With r²SCAN+rVV10, for the best-conducting or the mean polarisation, we obtain for δ-YH₂ in #225 a photon energy at which the interband ε2 reaches 1 for the best-conducting or the mean polarization of 2.06 eV and an energy ħω_pl of the lowest plasma resonance (highest-conductivity or mean polarisation) of 1.68 eV.
With r²SCAN+rVV10, for the best-conducting or the mean polarisation, we obtain for tetragonal BaZnAsP in #129 a photon energy at which the interband ε2 reaches 1 for the best-conducting or the mean polarization of 0.40 eV and an energy ħω_pl of the lowest plasma resonance (highest-conductivity or mean polarisation) of 12.59 eV.
With r²SCAN+rVV10, for the best-conducting or the mean polarisation, we obtain for Ca2NbON2 in P-3m1 a photon energy at which the interband ε2 reaches 1 for the best-conducting or the mean polarization of 1.12 eV.
With r²SCAN, for the best-conducting or the mean polarisation, we obtain for orthorhombic SbI₂F₆ in #69 a photon energy at which the interband ε2 reaches 1 for the best-conducting or the mean polarization of 6.88 eV and an energy ħω_pl of the lowest plasma resonance (highest-conductivity or mean polarisation) of 4.30 eV.
Calculations on cubic RhTe₂ in #225 with r²SCAN, for the best-conducting or the mean polarisation yield a photon energy at which the interband ε2 reaches 1 for the best-conducting or the mean polarization of 0.63 eV and an energy ħω_pl of the lowest plasma resonance (highest-conductivity or mean polarisation) of 7.45 eV.
With r²SCAN+rVV10, for the best-conducting or the mean polarisation, we obtain for BaMg2RhH8 in R-3m a photon energy at which the interband ε2 reaches 1 for the best-conducting or the mean polarization of 0.55 eV and an energy ħω_pl of the lowest plasma resonance (highest-conductivity or mean polarisation) of 1.70 eV.
With r²SCAN, for the best-conducting or the mean polarisation, we obtain for L21 Cu₂ZrAl a photon energy at which the interband ε2 reaches 1 for the best-conducting or the mean polarization of 0.58 eV.
Calculations on Sr2Cu3O5 in Cmmm with r²SCAN, for the best-conducting or the mean polarisation yield a photon energy at which the interband ε2 reaches 1 for the best-conducting or the mean polarization of 1.92 eV and an energy ħω_pl of the lowest plasma resonance (highest-conductivity or mean polarisation) of 2.92 eV.
With r²SCAN+rVV10, for the best-conducting or the mean polarisation, we obtain for trigonal Cs₂Ag₃BH₄ in #156 a photon energy at which the interband ε2 reaches 1 for the best-conducting or the mean polarization of 0.41 eV and an energy ħω_pl of the lowest plasma resonance (highest-conductivity or mean polarisation) of 2.86 eV.
With r²SCAN, for the best-conducting or the mean polarisation, we obtain for hexagonal SrPtSb in #187 a photon energy at which the interband ε2 reaches 1 for the best-conducting or the mean polarization of 0.87 eV.
Calculations on trigonal YGaBr in #164 with r²SCAN+rVV10, for the best-conducting or the mean polarisation yield a photon energy at which the interband ε2 reaches 1 for the best-conducting or the mean polarization of 0.53 eV.
Calculations on tetragonal KTh₂Sb₄Te₂ in #139 with r²SCAN+rVV10, for the best-conducting or the mean polarisation yield a photon energy at which the interband ε2 reaches 1 for the best-conducting or the mean polarization of 0.53 eV and an energy ħω_pl of the lowest plasma resonance (highest-conductivity or mean polarisation) of 14.56 eV.
With r²SCAN, for the best-conducting or the mean polarisation, we obtain for hexagonal TaMoSe₂S₂ in #187 a photon energy at which the interband ε2 reaches 1 for the best-conducting or the mean polarization of 0.41 eV and an energy ħω_pl of the lowest plasma resonance (highest-conductivity or mean polarisation) of 0.69 eV.
Calculations on LiZrS2 in R-3m with r²SCAN+rVV10, for the best-conducting or the mean polarisation yield a photon energy at which the interband ε2 reaches 1 for the best-conducting or the mean polarization of 2.56 eV and an energy ħω_pl of the lowest plasma resonance (highest-conductivity or mean polarisation) of 1.86 eV.
Calculations on hexagonal ArHfCl₃ in #194 with r²SCAN+rVV10, for the best-conducting or the mean polarisation yield a photon energy at which the interband ε2 reaches 1 for the best-conducting or the mean polarization of 0.38 eV and an energy ħω_pl of the lowest plasma resonance (highest-conductivity or mean polarisation) of 2.40 eV.
With r²SCAN+rVV10, for the best-conducting or the mean polarisation, we obtain for rhombohedral Na₅O₂ in #166 a photon energy at which the interband ε2 reaches 1 for the best-conducting or the mean polarization of 1.58 eV and an energy ħω_pl of the lowest plasma resonance (highest-conductivity or mean polarisation) of 1.44 eV.
Calculations on RuB in P-6m2 with r²SCAN, for the best-conducting or the mean polarisation yield a photon energy at which the interband ε2 reaches 1 for the best-conducting or the mean polarization of 0.68 eV and an energy ħω_pl of the lowest plasma resonance (highest-conductivity or mean polarisation) of 13.57 eV.
With r²SCAN, for the best-conducting or the mean polarisation, we obtain for trigonal Ta₂WTe₆ in #156 a photon energy at which the interband ε2 reaches 1 for the best-conducting or the mean polarization of 0.53 eV and an energy ħω_pl of the lowest plasma resonance (highest-conductivity or mean polarisation) of 19.19 eV.
With r²SCAN+rVV10, for the best-conducting or the mean polarisation, we obtain for hexagonal BeTi₂N₃ in #186 a photon energy at which the interband ε2 reaches 1 for the best-conducting or the mean polarization of 0.81 eV and an energy ħω_pl of the lowest plasma resonance (highest-conductivity or mean polarisation) of 11.79 eV.
With r²SCAN, for the best-conducting or the mean polarisation, we obtain for cubic NiP₂ a photon energy at which the interband ε2 reaches 1 for the best-conducting or the mean polarization of 0.51 eV.
With r²SCAN+rVV10, for the best-conducting or the mean polarisation, we obtain for monoclinic CsRbI₃ in #8 a photon energy at which the interband ε2 reaches 1 for the best-conducting or the mean polarization of 5.11 eV and an energy ħω_pl of the lowest plasma resonance (highest-conductivity or mean polarisation) of 2.96 eV.
With r²SCAN+rVV10, for the best-conducting or the mean polarisation, we obtain for trigonal Y₂SbI₂ in #164 a photon energy at which the interband ε2 reaches 1 for the best-conducting or the mean polarization of 1.54 eV and an energy ħω_pl of the lowest plasma resonance (highest-conductivity or mean polarisation) of 1.32 eV.
Calculations on rock-salt SnSb in Fm-3m with r²SCAN, for the best-conducting or the mean polarisation yield a photon energy at which the interband ε2 reaches 1 for the best-conducting or the mean polarization of 0.60 eV.
Calculations on monoclinic Ca₂YO₃ in #12 with r²SCAN, for the best-conducting or the mean polarisation yield a photon energy at which the interband ε2 reaches 1 for the best-conducting or the mean polarization of 5.69 eV and an energy ħω_pl of the lowest plasma resonance (highest-conductivity or mean polarisation) of 2.55 eV.